When the (100) surface of Li2TlMnBr6 [P-1] (5.2 Å film) is calculated with DFT-r2SCAN, the largest local magnetic moment (spin contribution) is 3.923 Bohr magnetons.